{"formula": "cluster of 6 Mn atoms on pristine, unpassivated wurtzite ZnO(10-10)", "case": "most stable structure located, not reacted with the substrate", "xc": "DFT (PBEsol)", "remark": "the same calculation in r2SCAN+rVV10 missed its lab check; a larger cell may hold a lower, longer shape; rests on an intact structure that is metastable against reacting with the surface", "reaction energy for dissociation into adsorbed fragments of 4 and 2 atoms [eV]": 0.15, "reaction energy for dissociation into adsorbed fragments of 3 and 3 atoms [eV]": 1.09}